Within rVV10, rock-salt NiO (remark: not the ground state) is found to have a ΔH_f of -0.7 eV/atom. In the lab, NiO (Fm-3m) shows a formation enthalpy of -239.7 kJ/mol (298.15 K).

WBiI (space group P-6m2) was studied in DFT-r2SCAN, where its density of states within about 0.2 eV of the Fermi energy equals 0.930 states/eV per atom.